DFT results

Calculations on a sheet of NiF2 with LDA yield an ionization energy of 7.24 eV. With PBE, we obtain for a freestanding sheet of MoSSe (biaxially strained in plane by +1%) (remark: doubtful) an ionization energy of 5.97 eV.